DFT results

Task: estimate the GGA-PBE result for Zr3InN4 (Pm-3m, cubic).
Answer: energy of mixing from ZrN and InN in the Fm-3m structure 119.7 meV/atom